{"compound": "Hf2Pd9Zr", "space_group": "P4/mmm", "system": "neutral hafnium vacancy, 24-atom simulation cell", "method": "r²SCAN", "remark": "doubtful: the average over energy may be far from the value at the Fermi level itself, and can even change the other way", "DOS near EF (about ±0.4 eV) [states/eV per atom]": 0.459}
{"compound": "(110)-oriented CHf5N4 surface", "space_group": "I4/mmm", "system": "9.0 Å thin film", "method": "PBEsol", "electron work function [eV]": 2.40}
{"compound": "(10-10)-oriented AuInSc surface", "space_group": "P63/mmc", "system": "8.3 Å thin film", "method": "PET-MAD-S 1.6 (machine-learned potential)", "surface energy per unit area [J/m^2]": 1.34}
{"compound": "InPt9Ta2", "space_group": "P4/mmm", "system": "neutral tantalum-on-platinum antisite defect (site 4 of 4), 24-atom simulation cell", "method": "r²SCAN", "mean outward relaxation of the nearest neighbours around the defect [Å]": 0.001, "max. displacement of host atoms [Å]": 0.127}
{"compound": "FeNaO2", "space_group": "Pc", "observed": "FeNaO2 (β, Pna21): ordered moment = 4.2 μB (for Fe, 290 K)", "method": "PBEsol", "highest spin magnetic moment among all atomic sites [Bohr magnetons]": 3.277}
{"compound": "Al6CoCu3Ni2", "space_group": "Cmmm", "method": "PBEsol", "length of lattice vector a [Å]": 5.917, "lattice parameter b [Å]": 17.18, "unit-cell edge length c [Å]": 2.876}
{"compound": "HgSeTe2Zn2", "space_group": "I-4m2", "system": "neutral zinc vacancy, 30-atom cell, μi = μi(pure element)", "method": "LDA", "remark": "doubtful: it includes the strain energy of another functional's geometry", "formation enthalpy [eV]": 2.22}
{"compound": "(110)-oriented CsCl-type SbU surface", "system": "10.4 Å thin film", "method": "PBEsol", "surface energy per unit area [J/m^2]": 0.96}